When CsTl2InCl6 [R3] is calculated with DFT-r2SCAN, the mean electron mass is 1.82 m_e.

When LiNaAg2Se2 [P-3m1] is calculated with DFT-r2SCAN, the mean electron mass is 0.09 m_e.

We ran DFT-r2SCAN on Sr2ZnO2Br2 [C2/m, monoclinic] and found that its mean electron mass is 0.38 m_e.

We ran rVV10 on As2OSe2 [P21, monoclinic] and found that its mean electron mass is 0.14 m_e.

We ran WC on InGa2AsP2 [I-4m2] and found that its mean electron mass is 0.06 m_e.

We ran DFT (LDA) on half-Heusler YNiBi (under 2 GPa pressure) (remark: doubtful: the gap is so narrow that the bands may be inverted) and found that its mean electron mass is 0.68 m_e.

When BaSrC2O6 [Pm, monoclinic] is calculated with WC (remark: doubtful), the mean electron mass is 1.24 m_e.

We ran r²SCAN+D3(BJ) on K3NaH2O2Cl2 [Pm, monoclinic] and found that its mean electron mass is 0.47 m_e.

We ran vdW-DF3-opt2 on CsGaTe2 [P42/m, tetragonal] and found that its mean electron mass is 0.59 m_e.

When Tl2SCl4IBr [I4mm, tetragonal] is calculated with DFT (LDA), the mean electron mass is 0.33 m_e.

We ran DFT-r2SCAN on Be2Cd2SeTe3 [Fmm2] (remark: doubtful) and found that its mean electron mass is 0.17 m_e.

When MgH4O2I2 [C2/m] is calculated with DFT (LDA), the mean electron mass is 0.32 m_e.

When BaLaBS4 [C2/m, monoclinic] is calculated with EV93, the mean electron mass is 1.07 m_e.

We ran PBEsol+U on GaVO4 [Cmcm, orthorhombic] and found that its mean electron mass is 3.06 m_e.

When HfSi5C6 [R3, rhombohedral] is calculated with LAK, the mean electron mass is 0.47 m_e.

We ran DFT-HSE06 on Ag3SO4F [P-43m, cubic] and found that its mean electron mass is 0.45 m_e.